First-principles data

Compound  Theory  Remark  Permeation barrier across the sheet, referenced to the lowest-energy site [eV]
one Y atom on free-standing monolayer 1H-MoTe2 with O in place of one Te of the upper face  HSE06+rVV10 on r²SCAN+rVV10 geometries  not checked against measurements; assumes that the spin changes freely; at its deepest site the atom has taken the place of one Mo, which it pushed off  3.68
In (single atom) / free-standing pristine 1L 1H-WSe2  HSE06+rVV10 on r²SCAN+rVV10 geometries  not checked against measurements  5.25
Ta single atom on free-standing 1L 1H-MoS2 with three S column vacancies about one ring  rev-vdW-DF2 on r²SCAN+rVV10 geometries  not checked against measurements; leaving the opening costs more; at its deepest site the atom has taken the place of one Mo, which it pushed off  2.11
one Zr atom on free-standing monolayer 1H-MoTe2 with O in place of one Te of the upper face  r²SCAN+rVV10  not checked against measurements; assumes that the spin changes freely; at its deepest site the atom has taken the place of one Mo, which it pushed off  4.27